DFT results

Formula; Space group; Method; Result
RbZnSb; P-6m2; r2SCAN+rVV10 shifted to the HSE06 gap; "refractive index at 589 nm (E ⊥ c) 3.65; index of refraction for c-polarized light (589 nm) 2.40"
Ac1 O8 Pa1 Si2; I-4m2, tetragonal; HSE06; theoretical band-gap energy 4.28 eV
TiMn2C; P4/nmm; r²SCAN; "nearest-neighbour Mn–C distance 1.97 angstrom; nearest-neighbour Ti–C distance 2.10 angstrom; distance between nearest manganese atoms 2.52 angstrom"
Bi2 Rb4 Zn1; R-3m, rhombohedral; r2SCAN+rVV10; "effective hole mass parallel to the ab plane 2.2 m_e; hole effective mass along the c axis 12 m_e"
2H-barium nickelate; -; r2SCAN+U shifted to the HSE06 gap; "zero-frequency electronic refractive index 2.35; ε∞ 5.53; n(589 nm) 2.51; static electronic birefringence 0.257; birefringence at 589 nm 0.316; Abbe number Vd 10"
Ga3 Ir1 Rh2 Zr3; P-62m, hexagonal; r²SCAN; "interband ε2 at 0.5 eV 78; interband ε2 at 0.75 eV 33; interband ε2 at 1 eV 22; interband ε2 at 1.25 eV 16; interband ε2 at 1.5 eV 11; interband ε2 at 2 eV 21"
Cl8 Fe3 K1; C2/m, monoclinic; r2SCAN+U+rVV10; heat of formation -1.27 eV/atom
TlAlCl4; Pnma; r2SCAN shifted to the HSE06 gap with spin–orbit coupling; "refractive index n along [100] at λ = 589 nm 1.84; n (E ∥ b, λ = 589 nm) 1.80; index of refraction for c-polarized light (589 nm) 1.80"